Ge4S3Te [C2/m] | HSE | calculated bandgap energy 0.49 eV
Ba3P2 [P-3m1] | GGA-PBEsol | formation enthalpy -1.02 eV/atom [experiment: Ba3P2 (phase not stated): formation enthalpy = -118 kcal/mol (298 K)]